DFT results

The (10-10) face of RuCu2Al6 in P-3m1 (10.6 Å film) was studied in DFT-PBE, where its mean NN distance equals 2.480 Å, its slab thickness between the outermost nuclei equals 9.306 Å and its min. internuclear distance equals 2.431 Å. Within PBE+D3(BJ), a sheet of Bi2SSeTe in R3m (3 layers) is found to have a mean NN distance of 2.942 Å, a distance between the outermost atomic planes of 26.20 Å and an avg. interlayer spacing of 9.631 Å. Within DFT-r2SCAN, the (001) face of HfMo2Si6 in C222 (19.5 Å film) is found to have a mean NN distance of 2.533 Å, a slab thickness between the outermost nuclei of 17.54 Å and a min. internuclear distance of 2.456 Å. The (100) face of Zr2Au in I4/mmm (5.0 Å film) was studied in DFT-PBE, where its mean NN distance equals 2.899 Å, its slab thickness between the outermost nuclei equals 3.331 Å and its min. internuclear distance equals 2.882 Å.